{"formula": "CdSnPAs (112̄0) surface", "sg": "R3m", "case": "thickness t = 6.4 Å", "xc": "DFT (PBEsol)", "remark": "doubtful", "electronic DOS in a window of about ±0.2 eV centered on the Fermi energy [states/eV per atom]": 0.341}